DFT results

## low-density amorphous InGaZnO4 (5.53 g/cm³), In atom (neighbours O at 2.10, 2.13, 2.14 and 2.19 Å; H at 1.83 Å; nearest metal Zn at 2.99 Å; 1.83 Å from the defect) at an O vacancy holding two H (charge +2; as one H on metal and a hydroxyl; the missing O was bonded to 2 In and 2 Zn; nearest metals In at 1.9 Å, In at 2.1 Å, Zn at 2.4 Å, Zn at 3.1 Å and Ga at 3.6 Å)
r2SCAN meta-GGA results
remark: such values missed their lab check, which had only other elements; a learned potential made the glass
QCC C_Q for In-115: 106 MHz
quadrupolar asymmetry parameter η_Q: 0.82